Simulation summary

r²SCAN predicts that the neutral W vacancy (site 4 of 4) in V-W compound V5W11 [P4/mmm, no. 123] (32-atom cell) has a mean outward shift of the defect site's first shell of neighbours of -0.046 Å and a largest shift of a host atom of 0.061 Å.